Simulation summary

When an O atom (bonded to 2 In, 1 Ga and 1 Zn; to 2 In and 1 Ga without the defect; 3.44 Å from the defect) at an O vacancy (charge 0; the missing O was bonded to 3 In and 1 Ga; nearest metals In at 1.5 Å, In at 2.1 Å, Ga at 2.5 Å, In at 2.8 Å and Ga at 3.5 Å) in amorphous InGaZnO₄ (a-InGaZnO₄) is calculated with HSE06 on r²SCAN geometries (remark: such values missed their lab check; a learned potential made the glass), the quadrupole coupling C_Q of ¹⁷O is 3.15 MHz.